Calculated properties

linear response in r2SCAN predicts that NaScRhH6 (space group F-43m) has an electron-phonon coupling λ of 0.46.
linear response in PBEsol gives Mo4SiP (space group P4/mcc) an electron-phonon coupling λ of 0.61.
linear response in PBEsol gives KTl2 (space group Imma) an electron-phonon coupling λ of 0.97.
linear response in PBEsol gives hexagonal WC (space group P-6m2) an electron-phonon coupling λ of 0.15.